Computed values

Ir substituting for Hf in cubic Hf3N4 (I-43d) (1 in 12) was studied in mBEEF (remark: doubtful: it includes the strain energy of another functional's geometry), where its substitution energy equals 7.5 eV.